Calculated properties

1. Zr2SSeTe2 in R3m: r²SCAN+rVV10 hole mass (harmonic mean over directions) 0.516 m_e
2. triclinic CaB2SiS6 in P1, No. 1: PBEsol shear modulus (Hill average) 26.95 GPa, Young's modulus (Hill average) 67.53 GPa, Poisson's ratio (Hill average) 0.253, longitudinal speed of sound in a polycrystal 5.547 km/s, transverse speed of sound in a polycrystal 3.191 km/s
3. tetragonal Ti4MoPt in P4/mmm, No. 123: PBEsol+DMFT calculated band gap 0.00 eV
4. rhombohedral MgInGaO4 in R3m, No. 160, -2% equibiaxial strain in (0001): HSE06 calculated smallest direct gap 3.996 eV